According to r2SCAN meta-GGA, monoclinic CMnSi2WY2 (Cm) (remark: metallic, and in good metals electrons carry most of the heat) has a B/G ratio of 1.63, a v_l of 5.67 km s⁻¹, a transverse speed of sound of 3.30 km s⁻¹, a Debye sound velocity v_D of 3.66 km s⁻¹, a θ_D of 424 K and a κ_min of 1.0 W m-1 K-1. According to r2SCAN+rVV10, orthorhombic As6Ca5Sn2 (Pbam) has a B/G ratio of 2.44, a v_l of 4.18 km s⁻¹, a transverse speed of sound of 2.15 km s⁻¹, a Debye sound velocity v_D of 2.41 km s⁻¹, a θ_D of 244 K and a κ_min of 0.55 W m-1 K-1. According to r2SCAN+rVV10, monoclinic AsBa3Bi (P21/c) has a B/G ratio of 2.09, a v_l of 2.73 km s⁻¹, a transverse speed of sound of 1.47 km s⁻¹, a Debye sound velocity v_D of 1.64 km s⁻¹, a θ_D of 141 K and a κ_min of 0.26 W m-1 K-1. According to r2SCAN meta-GGA, orthorhombic GeLaSn (Cmcm) (remark: metallic, and in good metals electrons carry most of the heat) has a B/G ratio of 3.60, a v_l of 3.40 km s⁻¹, a transverse speed of sound of 1.53 km s⁻¹, a Debye sound velocity v_D of 1.73 km s⁻¹, a θ_D of 171 K and a κ_min of 0.40 W m-1 K-1. At the r2SCAN meta-GGA level, tetragonal CuNbPd2 (I4/mmm) (remark: metallic, and in good metals electrons carry most of the heat) shows a B/G ratio of 2.95, a v_l of 5.31 km s⁻¹, a transverse speed of sound of 2.57 km s⁻¹, a Debye sound velocity v_D of 2.88 km s⁻¹, a θ_D of 351 K and a κ_min of 0.97 W m-1 K-1. According to r2SCAN meta-GGA, triclinic Gd2O15W4 (P-1) has a B/G ratio of 2.82, a v_l of 3.71 km s⁻¹, a transverse speed of sound of 1.82 km s⁻¹, a Debye sound velocity v_D of 2.04 km s⁻¹, a θ_D of 247 K and a κ_min of 0.68 W m-1 K-1. At the r2SCAN meta-GGA level, hexagonal S6SiV3 (P63/mcm) shows a B/G ratio of 1.16, a v_l of 6.26 km s⁻¹, a transverse speed of sound of 3.97 km s⁻¹, a Debye sound velocity v_D of 4.36 km s⁻¹, a θ_D of 511 K and a κ_min of 1.2 W m-1 K-1. According to r2SCAN meta-GGA, ErCd (Pm-3m) (remark: metallic, and in good metals electrons carry most of the heat) has a B/G ratio of 2.06, a v_l of 3.41 km s⁻¹, a transverse speed of sound of 1.85 km s⁻¹, a Debye sound velocity v_D of 2.07 km s⁻¹, a θ_D of 211 K and a κ_min of 0.46 W m-1 K-1. According to r2SCAN meta-GGA, monoclinic Nb3O9Pr (P21/c) has a B/G ratio of 1.74, a v_l of 6.46 km s⁻¹, a transverse speed of sound of 3.69 km s⁻¹, a Debye sound velocity v_D of 4.10 km s⁻¹, a θ_D of 519 K and a κ_min of 1.4 W m-1 K-1. According to r2SCAN meta-GGA, tetragonal BaInMg2Sn (P4/nmm) (remark: metallic, and in good metals electrons carry most of the heat) has a B/G ratio of 1.55, a v_l of 3.89 km s⁻¹, a transverse speed of sound of 2.29 km s⁻¹, a Debye sound velocity v_D of 2.54 km s⁻¹, a θ_D of 245 K and a κ_min of 0.50 W m-1 K-1. According to r2SCAN meta-GGA, BaSr14Ca (P4/mmm) (remark: metallic, and in good metals electrons carry most of the heat) has a B/G ratio of 2.20, a v_l of 2.54 km s⁻¹, a transverse speed of sound of 1.35 km s⁻¹, a Debye sound velocity v_D of 1.51 km s⁻¹, a θ_D of 118 K and a κ_min of 0.20 W m-1 K-1. According to r2SCAN meta-GGA, orthorhombic GeNb2Ni2Si (Pmc21) (remark: metallic, and in good metals electrons carry most of the heat) has a B/G ratio of 2.33, a v_l of 6.41 km s⁻¹, a transverse speed of sound of 3.35 km s⁻¹, a Debye sound velocity v_D of 3.74 km s⁻¹, a θ_D of 465 K and a κ_min of 1.3 W m-1 K-1.